Simulation summary

| Crystal | Symmetry | Functional | net spin moment [μB/atom] |
|---|---|---|---|
| KNaO | P4/nmm | r2SCAN meta-GGA | 0.0 |